cinnabar (HgS) [P3_221], substitutional Mo on the Hg site (MoHg), 1/12 substitution | DFT (r2SCAN) (remark: doubtful: it includes the strain energy of another functional's geometry) | substitutional energy: 0.97 eV
AgSnAsTe3 [P2_1/m] | DFT (r2SCAN) | lattice constant a: 8.820 angstrom | b: 4.170 angstrom | c-axis lattice parameter: 9.820 angstrom
Ti2CrCN2 [I4mm] | PET-OMat-S (machine-learned potential) (remark: not the ground state) | K0: 240 GPa
SnSi3C [R3m], neutral Si monovacancy (VSi) (site 1 of 6), 40 atoms per supercell, pure elements as reference | vdW-DF2 (remark: doubtful: it includes the strain energy of another functional's geometry) | defect formation energy: 1.17 eV
CaLaAuGe [F-43m], neutral Ge interstitial, 32-atom cell, from the pure elements | DFT-PBEsol | defect formation energy: 1.51 eV
HfZrAg2 intermetallic [Cmm2] | hybrid DFT (HSE06) | volume: 19.8 Å3/atom
Mg2CdZn5O8 [Pm] | AM05 | volume: 12.4 Å3/atom
Rh4CoNi5 intermetallic [C2/m], (100) facet, 19.1-Å-thick slab | r²SCAN+rVV10 (remark: doubtful: it includes the strain energy of another functional's geometry) | E_surf: 2.70 J/m2
Cs2TeI6 [Fm-3m] | vdW-DF | calculated max. energy gap near EF: 1.303 eV | calculated ε(lowest unoccupied) − ε(highest occupied): 1.303 eV; vs lab value: optical gap = 1.59 eV (approximate, UV-visible diffuse reflectance)
Ag3Bi3ZrS8 (silver bismuth zirconium sulfide) [R-3m] | DFT-PBEsol (remark: doubtful) | electron band mass: 0.26 mₑ
Cd4HgSSe4(100) surface [Imm2], 8.6-Å-thick slab | HISS | calculated minimum direct band gap: 2.347 eV
La3BiSe2 [P-3m1], Te substituting for Se, 1 in 8 | hybrid DFT (HSE06) | substitutional energy: 0.76 eV
LaCoPoO6(11-20) surface [P312], 10.4-Å-thick slab | DFT (r2SCAN) | maximum atom-resolved spin moment: 1.246 μ_B
Sr2MgSn intermetallic [Fm-3m], (110) facet, 11.3-Å-thick slab | hybrid DFT (HSE06) | calculated energy gap: 0.00 eV
Ba2PdCuAl6 intermetallic [R-3m], substitutional Sr on the Ba site (SrBa), 1/8 substitution | DFT (r2SCAN) | near-Fermi-level density of states (DOS, window half-width ≈ 0.4 eV): 0.269 states/eV per atom
CdAs2 (cadmium arsenide) [P4_12_12] | DFT (r2SCAN) | E_form: -0.15 eV/atom; vs lab value: CdAs2 (tetragonal, I4122): formation enthalpy = -17.5 kJ/mol (298 K)
In2TeSe [R-3m] | MACE-MPA-0 (machine-learned potential) | K0: 37 GPa
YZr3C2S2 [P3m1], (11-20) surface, 5.2 Å film | hybrid DFT (HSE06) (remark: doubtful: it includes the strain energy of another functional's geometry) | E_surf: 2.11 J/m2
MgCu5 intermetallic [C2/m], (100) facet, 11.6-Å-thick slab | HSEsol | work function: 4.25 eV
TiCrC2 [P63/mmc] | vdW-DF3-opt1 | near-Fermi-level density of states (DOS, window half-width ≈ 0.4 eV): 0.240 states/eV per atom
Zr6Ga2P (zirconium gallium phosphide) [P-62m] | PET-OMat-S (machine-learned potential) | K0: 113 GPa
TaNb7N4 (tantalum niobium nitride) [P3m1], substitutional O on the N site (ON) (site 2 of 4), 1/16 substitution | DFT-PBEsol | near-Fermi-level density of states (DOS, window half-width ≈ 0.4 eV): 0.428 states/eV per atom
Y2Ni8SiGe [Immm] | DFT (r2SCAN) | density: 7.652 g/cm^3 | mean NN distance: 2.435 angstrom | lattice constant a: 5.019 angstrom | b: 7.889 angstrom | c-axis lattice parameter: 8.200 angstrom | average distance d_avg from Si to the 8 nearest atoms: 2.365 angstrom
La2IrGe3 [Fmmm] | DFT (r2SCAN) | near-Fermi-level density of states (DOS, window half-width ≈ 0.4 eV): 0.424 states/eV per atom